Calculated properties

r2SCAN run on Zr2TaZn in P4/mmm finished: mean Bader effective charge QB of Zr = 0.96 e, mean Bader effective charge QB of Ta = -0.90 e, mean Bader effective charge QB of Zn = -1.03 e
r2SCAN run on Ni₃Co₃Se₈ in R3̄m, #166 finished: mean Bader effective charge QB of Ni = 0.41 e, mean Bader effective charge QB of Co = 0.55 e, mean Bader effective charge QB of Se = -0.36 e
r2SCAN+U run on FeBrO₂ in P2/c, #13 finished: mean Bader effective charge QB of Fe = 1.90 e, mean Bader effective charge QB of Br = 0.34 e, mean Bader effective charge QB of O = -1.12 e
r2SCAN run on ScNiIr2 in P4/mmm finished: mean Bader effective charge QB of Sc = 1.61 e, mean Bader effective charge QB of Ni = -0.02 e, mean Bader effective charge QB of Ir = -0.79 e
r2SCAN+U run on BaV₃(BO₃)₄ in P1, #1 finished: mean Bader effective charge QB of Ba = 1.63 e, mean Bader effective charge QB of V = 2.12 e, mean Bader effective charge QB of B = 2.41 e, mean Bader effective charge QB of O = -1.47 e
r2SCAN run on NbNiAs2 in Pnma finished: mean Bader effective charge QB of Nb = 1.25 e, mean Bader effective charge QB of Ni = 0.04 e, mean Bader effective charge QB of As = -0.64 e
r2SCAN run on LaMg₆Zn₄ in P6̄m2, #187 finished: mean Bader effective charge QB of La = 1.25 e, mean Bader effective charge QB of Mg = 1.38 e, mean Bader effective charge QB of Zn = -2.38 e
r2SCAN+U run on RaCrF₄ in I4/mcm, #140 finished: mean Bader effective charge QB of Ra = 1.78 e, mean Bader effective charge QB of Cr = 1.55 e, mean Bader effective charge QB of F = -0.83 e